Crystal  Space group  System  Functional  Remark  Result
LuMnRuSi2  I-4m2  -  DFT (PBEsol)  -  magnetic moment 0.52 Bohr magnetons per atom
Nb1 O4 V1  P2/c, no. 13  point defect F_O (next to 2 Nb and 1 V), site fraction 1/16  PBEsol0  -  calculated widest gap in the density of states around EF 1.873 eV; calculated gap between the highest occupied and lowest unoccupied levels 1.873 eV; net spin magnetic moment per cell 9 Bohr magnetons; maximum spin magnetic moment on a single atom 2.135 Bohr magnetons
La2 O5 Te2 Zr2 (101)  I4/mmm, no. 139  8.1-Å-thick slab  N12  -  E_vac − E_CBM 2.14 eV
La2Ir2Ni  Immm  -  HSE06 hybrid DFT  -  calculated energy gap 0.00 eV
Al4 As2 B3 Ga3 P8  Cm, no. 8  -  r2SCAN meta-GGA  -  mean interatomic distance between gallium and its 4 nearest neighbouring atoms 2.364 Å; mean interatomic distance between boron and its 4 nearest neighbouring atoms 2.104 Å
vanadium aluminum carbide MAX phase  P6_3/mmc, no. 194  point defect Si_C, site fraction 1/8  DFT-LDA  doubtful: it includes the strain energy of another functional's geometry  substitution energy E_sub 4.09 eV
Rh2 Sc1 Zr1 (110)  Fm-3m, no. 225  11.4-Å-thick slab  HSEsol  -  vacuum work function 4.17 eV
Mo3ReS6Se2  Pmm2  neutral Se interstitial, 24-atom cell  rev-vdW-DF2  doubtful: the cells may differ in a second way, such as a distortion that only some of them made, so their differences needn't come from the stated change  average DOS within approximately ±0.4 eV of the Fermi level 0.188 states/eV per atom
Ra2PbTeO6  Fm-3m  -  PET-MAD-S 1.6 (machine-learned potential)  -  VRH shear modulus G 34.97 GPa; Young's modulus E in the Hill approximation 94.60 GPa; C11 186.0 GPa; C12 67.52 GPa; C44 24.21 GPa; Poisson's ratio (Voigt–Reuss–Hill average) 0.353
Cr2 Ru1 V3 (101)  P4/mmm, no. 123  11.0-Å-thick slab  DFT-LDA  -  vacuum work function 3.72 eV
BaPb3Cu4Te8  I4mm  -  r2SCAN meta-GGA  -  average DOS within approximately ±0.4 eV of the Fermi level 0.192 states/eV per atom
Ge2 La1 Mg1 Ru2  P4mm, no. 99  point defect Cu_Ru, site fraction 1/8  r²SCAN+rVV10  -  average DOS within approximately ±0.4 eV of the Fermi level 0.489 states/eV per atom